| Compound | Case | Functional | Mean lateral stress (at the highest normal stress, tension positive) [GPa] | Shear stress on the boundary plane (at the highest normal stress) [GPa] |
|---|---|---|---|---|
| Σ3 (112)[1-10] symmetric tilt grain boundary in bcc Mo | T = 0 K, tension ⊥ GB, fixed transverse cell, 20-site bicrystal, min. width 2.7 Å, GB–GB distance 13 Å, E_cut = 450 eV | DFT-r2SCAN | 25.4 | 0.0 |